Computed values

Task: estimate the r²SCAN result for titanium at the coincidence interface of copper (111) with silicon-terminated 3C-SiC(111) (energetically preferred site, 0.72 nm² of interface per solute atom, 13:9 surface cells matched at 13.9°, mismatch strain of -1.4% and -1.4% taken up by SiC) (remark: an idealized interface, with no sites tried inside the SiC).
Answer: shortest Ti-C distance from the solute 2.51 Å, shortest Ti-Cu distance from the solute 2.53 Å, shortest Ti-Si distance from the solute 2.64 Å, q_Bader of the Ti solute 1.39 e, magnetic moment of the Ti solute (Hirshfeld) 0.00 Bohr magnetons and Voronoi polyhedral volume of the Ti solute atom 12.7 Å³